First-principles data

According to HSE06-D3(BJ)//r²SCAN+rVV10, the reaction O-H* + Ir(MeCp)(chd) → O-Ir(MeCp)(chd·H)* (Ir(MeCp)(chd) = (1,3-cyclohexadiene)(methylcyclopentadienyl)iridium) at a full inhibitor layer of (dimethylamino)trimethylsilane (bound by SiMe3(NMe2) + H* → SiC3H9* + C2H7N; 0.7 per nm²) on methylated amorphous SiO2 (a model of SiOCH), with 2.8 Si-CH3 and 1.4 OH per nm² (1.45 nm² cell) (remark: not checked against measurements; one patch of a glass that a learned potential made; the slab may have a lower form) has an E_TS − E(separated reactants) of 1.36 eV, an E_TS − E_IS, with the adsorbed state as initial state (IS) of 2.15 eV, a shift of the transition-state energy by the inhibitor, inhibited less uninhibited surface, each at its best site of 0.75 eV and a ΔE_rxn (separated reactants → adsorbed products) of 0.04 eV.
At the r²SCAN+rVV10 level, the reaction Hf(NMe2)4 → C8H23HfN4* + H* (by C-H scission; Hf(NMe2)4 = tetrakis(dimethylamido)hafnium) at a full inhibitor layer of butylphosphonic acid (bound by BuPO3H2 → PC4H10O3* + ½ H2; 4.8 per nm²), less one molecule per cell, on Pt (111), bare (simulation cell cross-section 1.67 nm²) (remark: not checked against measurements; the reference layer relaxed to a lower form) shows an E_TS − E(separated reactants) of 0.51 eV, an E_TS − E_IS, with the adsorbed state as initial state (IS) of 1.86 eV and a shift of the transition-state energy by the inhibitor, inhibited less uninhibited surface, each at its best site of 4.03 eV.
According to rev-vdW-DF2//r²SCAN+rVV10, the reaction [C4H9S]* + MoCl5 → Cl* + [C4H9S]MoCl4* at a full inhibitor layer of butanethiol (bound by BuSH → C4H9S* + ½ H2; 5.3 per nm²), less one molecule per cell, on tungsten (110) surface with an ordered (2×1) oxygen adlayer in three-fold hollows at half-monolayer coverage (simulation cell cross-section 1.70 nm²) (remark: not checked against measurements; the reference layer relaxed to a lower form; the top may be a constrained point on the way into the layer) has an E_TS − E(separated reactants) of -0.80 eV.
According to rev-vdW-DF2//r²SCAN+rVV10, the reaction O-H* + Hf(OiPr)4 → O-Hf(OiPr)3* + iPrOH (Hf(OiPr)4 = tetraisopropoxohafnium) at a full inhibitor layer of bis(dimethylamino)dimethylsilane (bound by SiMe2(NMe2)2 + H* → SiC4H12N* + C2H7N; 1.7 per nm²) on amorphous HfO2 with 6.7×10¹⁴ OH/cm² (simulation cell cross-section 1.19 nm²) (remark: not checked against measurements; a surface atom is drawn up, over an unknown barrier; one patch of a glass that a learned potential made; the top may be a constrained point on the way into the layer) has an E_TS − E(separated reactants) of 0.46 eV and a shift of the transition-state energy by the inhibitor, inhibited less uninhibited surface, each at its best site of 2.59 eV.
According to r²SCAN+rVV10, the reaction [C8H17O3P]H* + Hf(NMe2)4 → [C8H17O3P]Hf(NMe2)3* + HNMe2 (Hf(NMe2)4 = tetrakis(dimethylamido)hafnium) at a full inhibitor layer of octylphosphonic acid (bound by OctPO3H2 → PC8H18O3* + ½ H2; 5.4 per nm²) on bare Cu(111) (1.48 nm² cell) (remark: not checked against measurements; from a constrained structure, not a true saddle) has an E_TS − E(separated reactants) of 8.80 eV and an E_TS − E_IS, with the adsorbed state as initial state (IS) of 9.35 eV.
At the r²SCAN+rVV10 level, the reaction Mo(CO)6 → Mo(CO)5* + CO* at a full inhibitor layer of methanesulfonic acid (bound by MeSO3H → CH3SO3* + ½ H2; 5.6 per nm²) on TiN(100) (clean surface) (simulation cell cross-section 1.78 nm²) (remark: not checked against measurements; from a constrained structure, not a true saddle; its electronic state is in doubt) shows an E_TS − E(separated reactants) of 6.51 eV, an E_TS − E_IS, with the adsorbed state as initial state (IS) of 6.87 eV and a shift of the transition-state energy by the inhibitor, inhibited less uninhibited surface, each at its best site of 7.59 eV.
According to HSE06-D3(BJ)//r²SCAN+rVV10, the reaction O-H* + HfCl4 → O-HfCl3* + HCl at a full inhibitor layer of butanethiol (bound by BuSH + OH* → C4H9S* + H2O; 5.5 per nm²), less one molecule per cell, on hydroxyl-covered wurtzite ZnO(0001) (bridging OH coverage 5.6 nm⁻²) (simulation cell cross-section 1.44 nm²) (remark: not checked against measurements; from a constrained structure, not a true saddle; the polar slab has an unscreened field; the top may be a constrained point on the way into the layer) has an E_TS − E(separated reactants) of -0.32 eV and a shift of the transition-state energy by the inhibitor, inhibited less uninhibited surface, each at its best site of 2.81 eV.
According to r²SCAN+rVV10, the reaction HfCl4 → HfCl3* + Cl* at a full inhibitor layer of butanethiol (bound by BuSH → C4H9S* + H*; 3.6 per nm²), less one molecule per cell, on clean (111) face of CoSi2 exposing a Si-Co-Si triple layer (simulation cell cross-section 1.10 nm²) (remark: not checked against measurements; the top may be a constrained point on the way into the layer) has an E_TS − E(separated reactants) of -0.51 eV and a shift of the transition-state energy by the inhibitor, inhibited less uninhibited surface, each at its best site of 0.58 eV.
According to r²SCAN+rVV10, the reaction O-H* + Ru(EtCp)2 → O-Ru(EtCp)* + EtCpH (Ru(EtCp)2 = bis(ethylcyclopentadienyl)ruthenium) at a full inhibitor layer of ethanol (bound by EtOH + OH* → C2H5O* + H2O; 3.4 per nm²), less one molecule per cell, on native oxide of molybdenum, modeled as amorphous MoO3 with 4.1 OH per nm² (simulation cell cross-section 1.46 nm²) (remark: not checked against measurements; from a constrained structure, not a true saddle; one patch of a glass that a learned potential made) has an E_TS − E(separated reactants) of 0.46 eV and a shift of the transition-state energy by the inhibitor, inhibited less uninhibited surface, each at its best site of 0.59 eV.
At the optB88-vdW//r²SCAN+rVV10 level, the reaction [C6H5O3P]H* + MoCl5 → [C6H5O3P]MoCl4* + HCl at a full inhibitor layer of phenylphosphonic acid (bound by PhPO3H2 + OH* → PC6H6O3* + H2O; 3.6 per nm²), less one molecule per cell, on amorphous Al2O3 with 7.2×10¹⁴ OH/cm² (simulation cell cross-section 1.11 nm²) (remark: not checked against measurements; an unconfirmed saddle; one patch of a glass that a learned potential made; the reference layer relaxed to a lower form; the slab has a lower form) shows an E_TS − E(separated reactants) of 0.80 eV and an E_TS − E_IS, with the adsorbed state as initial state (IS) of 1.99 eV.
According to HSE06-D3(BJ)//r²SCAN+rVV10, the reaction RuO4 → RuO3* + O* (opening one of the surface's Si-Si bonds, with one of its O inserted into a bond of the surface) on Si(100) (2×1) reconstructed surface with every dimer atom capped by one Cl (simulation cell cross-section 1.18 nm²) (remark: r2SCAN+rVV10 missed its lab check on barriers; a higher saddle may lie on the way; a structure isn't fully relaxed) has an E_TS − E(separated reactants) of -4.78 eV.
At the r²SCAN+rVV10 level, the reaction O-H* + Ru(EtCp)2 → O-Ru(EtCp)* + EtCpH (Ru(EtCp)2 = bis(ethylcyclopentadienyl)ruthenium) on rutile SnO2(110) with 4.7 nm⁻² terminal OH and 4.7 nm⁻² bridging OH (simulation cell cross-section 1.29 nm²) (remark: this method missed its lab check on barriers; sensitive to the slab's thickness) shows an E_TS − E(separated reactants) of 1.32 eV.
At the r²SCAN+rVV10 level, the reaction [C6H6N]* + MoCl5 → Cl* + [C6H6N]MoCl4 at a full inhibitor layer of aniline (bound by aniline + OH* → C6H6N* + H2O; 3.8 per nm²) on non-crystalline RuO2 skin on Ru(0001) carrying 3.8 OH groups per nm² (native oxide of ruthenium, modelled) (simulation cell cross-section 1.57 nm²) (remark: not checked against measurements; a structure isn't fully relaxed; from a constrained structure, not a true saddle; one patch of a glass that a learned potential made) shows an E_TS − E(separated reactants) of 0.01 eV.
According to rev-vdW-DF2//r²SCAN+rVV10, the reaction Ru(tmm)(CO)3 → Ru(tmm)(CO)2* + CO* (Ru(tmm)(CO)3 = tricarbonyl(trimethylenemethane)ruthenium) at a full inhibitor layer of butanethiol (bound by BuSH → C4H9S* + H*; 4.4 per nm²) on NiSi(010) (bare, space group Pnma, shortest axis b) (simulation cell cross-section 1.13 nm²) (remark: not checked against measurements; the slab has a lower form) has an E_TS − E(separated reactants) of 1.70 eV, an E_TS − E_IS, with the adsorbed state as initial state (IS) of 2.19 eV, a shift of the transition-state energy by the inhibitor, inhibited less uninhibited surface, each at its best site of 2.85 eV and a ΔE_rxn (separated reactants → adsorbed products) of 1.36 eV.
According to r²SCAN+rVV10, the reaction CoCp2 → Co(C5H5)* + C5H5* (CoCp2 = bis(cyclopentadienyl)cobalt) at a full inhibitor layer of acetic acid (bound by AcOH → C2H3O2* + ½ H2; 7.6 per nm²) on Ru (0001), bare (simulation cell cross-section 1.57 nm²) (remark: not checked against measurements; an inhibitor lifts off the surface, over an unknown barrier; from a constrained structure, not a true saddle; includes a rearrangement of the surface; the inhibitors move aside, over an unknown barrier) has an E_TS − E(separated reactants) of 4.53 eV, an E_TS − E_IS, with the adsorbed state as initial state (IS) of 4.89 eV and a shift of the transition-state energy by the inhibitor, inhibited less uninhibited surface, each at its best site of 6.08 eV.
According to optB88-vdW//r²SCAN+rVV10, the reaction Ge-H* + RuO4 → Ge-(RuO4·H)* on Si0.5Ge0.5(100)(2×1) at 1 ML H coverage (one H on each dimer atom) (simulation cell cross-section 1.22 nm²) (remark: r2SCAN+rVV10 missed its lab check on barriers; one random arrangement of the alloy) has an E_TS − E(separated reactants) of -0.44 eV.
According to rev-vdW-DF2//r²SCAN+rVV10, the reaction [C2H3O2]* + CoCp2 → C5H5* + [C2H3O2]Co(C5H5)* (CoCp2 = bis(cyclopentadienyl)cobalt) at a full inhibitor layer of acetic acid (bound by AcOH → C2H3O2* + ½ H2; 6.8 per nm²), less one molecule per cell, on Co (0001), bare (simulation cell cross-section 1.47 nm²) (remark: not checked against measurements; an unconfirmed saddle) has an E_TS − E(separated reactants) of 1.08 eV.
According to optB88-vdW//r²SCAN+rVV10, the reaction Ru(dmpd)* + H2 → RuH* + Hdmpd on Cu2O(100) with 5.6 bridging OH per nm² (a model of copper's native oxide), carrying the product of O-H* + Ru(dmpd)2 → O-Ru(dmpd)* + Hdmpd (simulation cell cross-section 1.43 nm²) (remark: not checked against measurements; a spin crossing wasn't calculated; the precursor's own reaction is doubtful; the reference surface relaxed to a lower form) has an E_TS − E(separated reactants) of 0.10 eV.
At the RPBE//r²SCAN+rVV10 level, the reaction Ru(EtCp)2 → C14H17Ru* + H* (by C-H scission, on the surface's metal atoms; Ru(EtCp)2 = bis(ethylcyclopentadienyl)ruthenium) on bare W2N(001) with the tetragonal β-Mo2N structure (simulation cell cross-section 1.46 nm²) (remark: r2SCAN+rVV10 missed its lab check on barriers; crowded by its periodic images; its electronic state is in doubt; the slab has a lower form) shows an E_TS − E(separated reactants) of -0.13 eV.
According to HSE06-D3(BJ)//r²SCAN+rVV10, the reaction N-H* + Ru(EtCp)2 → N-Ru(EtCp)* + EtCpH (Ru(EtCp)2 = bis(ethylcyclopentadienyl)ruthenium) at a full inhibitor layer of 1,2-ethanedithiol (bound by ethanedithiol + NH2* → C2H5S2* + NH3; 3.4 per nm²) on amorphous Si3N4 with 4.3 NH2 and 4.3 NH per nm² (1.16 nm² cell) (remark: not checked against measurements; an unconfirmed saddle; its edge-sharing tetrahedra may be unusually reactive; one patch of a glass that a learned potential made; the reference layer relaxed to a lower form; the slab has a lower form) has an E_TS − E(separated reactants) of 2.91 eV and a shift of the transition-state energy by the inhibitor, inhibited less uninhibited surface, each at its best site of 1.24 eV.
At the HSE06-D3(BJ)//r²SCAN+rVV10 level, the reaction Mo(cht)(CO)3 → C10H7MoO3* + H* (by C-H scission, and then H2O leaves to the gas, taking the surface's OH with it; Mo(cht)(CO)3 = tricarbonyl(cycloheptatriene)molybdenum) on wz-CoO(0001) with 5.7 bridging OH nm⁻², as a model of the native oxide on cobalt (simulation cell cross-section 1.40 nm²) (remark: r2SCAN+rVV10 missed its lab check on barriers; a lower path may exist) shows an E_TS − E(separated reactants) of 0.30 eV.
According to r²SCAN+rVV10, the reaction MoF6 → MoF4* + F* + F* at a full inhibitor layer of butanal (bound by butanal → C4H7O* + ½ H2; 5.9 per nm²) on Mo (110), bare (simulation cell cross-section 1.54 nm²) (remark: not checked against measurements; the inhibitors move aside, over an unknown barrier; the top may be a constrained point on the way into the layer) has an E_TS − E(separated reactants) of -0.06 eV.
According to HSE06-D3(BJ)//r²SCAN+rVV10, the reaction O-H* + MoCl5 → O-MoCl4* + HCl at a full inhibitor layer of acetic acid (bound by AcOH + OH* → C2H3O2* + H2O; 3.4 per nm²), less one molecule per cell, on amorphous WO3, OH coverage 4.1 nm⁻² (native WOx model) (simulation cell cross-section 1.46 nm²) (remark: not checked against measurements; an unconfirmed saddle; its electronic state is in doubt; may be too low, as electrons probably enter the slab's coarsely sampled conduction band; one patch of a glass that a learned potential made) has an E_TS − E(separated reactants) of 0.38 eV, an E_TS − E_IS, with the adsorbed state as initial state (IS) of 1.59 eV and a shift of the transition-state energy by the inhibitor, inhibited less uninhibited surface, each at its best site of 0.63 eV.
According to optB88-vdW//r²SCAN+rVV10, the reaction HfCl4 → HfCl3* + Cl* at a full inhibitor layer of butanethiol (bound by BuSH + OH* → C4H9S* + H2O; 5.8 per nm²), less one molecule per cell, on hydroxylated h-La2O3(0001) with 10.0 OH nm⁻² (simulation cell cross-section 1.20 nm²) (remark: not checked against measurements; other bonds change too; the inhibitors move aside, over an unknown barrier; the slab has a lower form; the surface has many forms, and lower ones may exist; the top may be a constrained point on the way into the layer) has an E_TS − E(separated reactants) of -0.13 eV and a shift of the transition-state energy by the inhibitor, inhibited less uninhibited surface, each at its best site of 2.78 eV.